Calculated properties

M'-TaYO$_{4}$, Ta-site Pb (Pb$_{\mathrm{Ta}}$), 1 in 4; DFT-PBEsol; net spin moment of the cell 1 μB; largest spin moment on one atom 0.194 μB
tetragonal Mg$_{3}$BN$_{3}$ (P4/mmm), N-site C (C$_{\mathrm{N}}$) (6-fold site), 1 in 24; HLE17; net spin moment of the cell 0.999 μB; largest spin moment on one atom 0.349 μB